First-principles data

formula & space group & theory & remark & formation energy per atom [eV atom⁻¹] \\
\hline
Ta2Mo5 & R-3m & AM05 & doubtful: it includes the strain energy of another functional's geometry & -0.14 \\
YScPt2 & P4/mmm & GGA-PBEsol & - & -1.17 \\
CdSiCl₆ & R-3, rhombohedral & r²SCAN & - & -1.15 \\
AsSCl & P-1 & rVV10 & - & -0.54 \\
quadruple perovskite YV₄Cu₃O₁₂ & - & GGA-PBEsol & doubtful & -2.11 \\
PbLa2Nb2O9 & I4/mmm & HSE & - & -2.91 \\
LaScOTe₂ & P4/nmm, tetragonal & r²SCAN & - & -2.34 \\
TiNbCo₄Ag₂ & P-4m2, tetragonal & DFT-LDA & - & 0.02 \\
CaMgS₂ & Pmmn, orthorhombic & r²SCAN & - & -1.90 \\
C₁₈H₁₀Cl₂Sb₂O₄ & P2₁/c, monoclinic & r2SCAN+D3(BJ) & - & -0.14 \\
CaAs & Fm-3m, cubic & r²SCAN & - & -0.92 \\
Li₂HgBr₄ & Aem2, orthorhombic & DFT-LDA & doubtful: it includes the strain energy of another functional's geometry & -1.29 \\